Pt4Tl2P3I3 (#156); PBEsol; cell parameter a: 7.456 angstrom; unit-cell parameter c: 5.716 angstrom; ρ_calc: 10.03 g/cm3; ⟨dNN⟩: 2.541 angstrom; average bond length from Tl to its 3 closest atoms: 2.914 angstrom
ZnSiN2 (#156); PBE; cell parameter a: 3.076 angstrom; unit-cell parameter c: 5.266 angstrom; ρ_calc: 4.675 g/cm3; ⟨dNN⟩: 1.795 angstrom; smallest interatomic separation: 1.664 angstrom
Ge3Si3N8 (P-6), S substituting for N (next to 3 Si), 1 in 16; r2SCAN; cell parameter a: 8.058 angstrom; unit-cell parameter c: 2.997 angstrom; mean dopant–neighbour distance over the 3 closest atoms: 2.130 angstrom; relative change in volume per atom: 6.292 %
MoVS3Se (#156), substitutional phosphorus impurity at the selenium site, 1 out of 4; PBE+D3(BJ); cell parameter a: 3.178 angstrom; unit-cell parameter c: 11.74 angstrom; mean dopant–neighbour distance over the 3 closest atoms: 2.417 angstrom; relative change in volume per atom: -1.637 %